First-principles data

hexagonal InTe (space group P63/mmc) was studied in PBE+D3(BJ), where its length of lattice vector a equals 4.313 angstrom and its c-axis lattice parameter equals 17.72 angstrom.
The point defect Zn_{Al} (next to 3 Al, 3 Cu, 3 Ni and 1 Pt) in rhombohedral PtNiCuAl3 (space group R3m) (1-in-12 replacement) was studied in r2SCAN+SOC (remark: doubtful: it includes the strain energy of another functional's geometry), where its substitution energy E_sub equals 0.71 eV.
an orthorhombic TiSnS4(110) slab (space group Imma) (12.5 Å slab) was studied in PBEsol, where its surface energy per unit area equals 0.33 J/m².
Within PBE+D3(BJ), orthorhombic Cu2WP2Cl2 (space group Fmm2) is found to have a polycrystalline shear modulus in the Voigt-Reuss-Hill approximation of 18.15 GPa, an E_VRH of 44.33 GPa and a ν (Hill average) of 0.221.
The point defect Si_{N} (site 1 of 6) in trigonal In5AlN6 (space group P3m1) (1-in-18 replacement) was studied in vdW-DF2 (remark: doubtful: the moment doesn't fit the electron count, so bands are partly filled on this k-mesh), where its calculated gap between the highest occupied and lowest unoccupied levels equals 0.000 eV.
a C11b MoSi2(001) slab (7.8 Å slab) was studied in PBE (remark: doubtful: it includes the strain energy of another functional's geometry), where its surface energy per unit area equals 2.30 J/m².
Within PET-OMat-S+D3(BJ) (machine-learned potential), K5Sr2As3 (space group I4/mmm) is found to have an atomic volume of 34.8 A^3/atom.
Within PBEsol, a neutral Pt vacancy in B19 TiPt (space group Pmma) (32-atom cell) is found to have a density of states within about 0.4 eV of the Fermi energy of 1.026 states/eV per atom.
P substituting for C (site 2 of 2) in Zr5Al2C3 (space group C2/m) (1 in 9) was studied in PBE (remark: doubtful: it includes the strain energy of another functional's geometry), where its substitution energy E_sub equals -0.10 eV.
Within PBE, a neutral Ti vacancy in TiWAl4 (space group Amm2) (36-atom cell) is found to have a density of states within about 0.4 eV of the Fermi energy of 0.557 states/eV per atom.
Within PBE+D3(BJ), a two-dimensional (2D) nanosheet of monoclinic HfPtS4 (space group C2/m) (2L) is found to have a cleaving energy of 0.31 J/m².
A (110) film of AlN (about 9 Å thick, with Ga for the outermost Al) was studied in PBE0@PBE, where its ionization potential (IP) equals 5.78 eV.